compound & space group & method & result \\
\hline
Au$_{15}$Pt & #187 & DFT (r2SCAN) & area fraction of {0001} facets in the Wulff shape 23.2 % \\
Al$_2$PrSi$_2$(0001) & #164 & DFT (PBEsol) & surface energy σ 0.98 J m⁻² \\
AlNi$_{15}$Hf$_4$ & #123 & r2SCAN+rVV10 & atomic volume 12.1 Å³/atom \\
Bi$_5$Sr$_8$Cl & #82 & r2SCAN+rVV10 & atomic volume 36.3 Å³/atom \\